DFT results

crystal & symmetry & system & method & remark & total magnetic moment per atom [Bohr magnetons per atom] \\
\hline
Ir3Mn (11-20) & P-6m2 & 6.7 Å thick layer & r²SCAN & doubtful & 0.72 \\
CCoFeGe2La2 (010) & Cm & 4.0 Å thick layer & GGA-PBEsol & - & 0.11 \\
Al6GdY2Zn6 & Fmmm & - & r²SCAN & - & 0.48 \\
Co4PtRh2 (11-20) & R3m & 5.2 Å thick layer & GGA-PBEsol & - & 1.35 \\